Simulation summary

* Zn₄SSe₂Te in P3m1, (0001) plane strained biaxially by +0.8%: Stillinger-Weber (force field) cell volume per atom 24 Å³/atom
* TiHfCN in P4/mmm, (001) plane strained biaxially by +2%: PET-OMat-S (machine-learned potential) cell volume per atom 12 Å³/atom
* Mg₂HfSnO₆ in Fm-3m, under 4.5 GPa: r²SCAN cell volume per atom 13 Å³/atom
* ZrSn₂GeO₈ in I-4: SevenNet-0 (machine-learned potential) cell volume per atom 11 Å³/atom
* ScGeSbTe₄ in I-4m2, (001) plane strained biaxially by +1.5%: PET-OMAD-S (machine-learned potential) cell volume per atom 30 Å³/atom
* Te2MoO9 in Cmmm: PET-MAD-S 1.6 (machine-learned potential) cell volume per atom 15 Å³/atom
* PbCd₂S₃ in Imm2: GGA-PBEsol cell volume per atom 28 Å³/atom
* ordered Ga₀.₅Al₀.₅N in Pmc2₁: PBE+D3 cell volume per atom 11 Å³/atom